Calculated properties

r²SCAN predicts that tetragonal BaSrTi2Sn4O12 [I4mm] (remark: doubtful: the cell and its end members may not have kept one structure) has a BaTiSn2O6–SrTiSn2O6 mixing energy (P4mm endmembers as reference) of 1.953 meV/atom.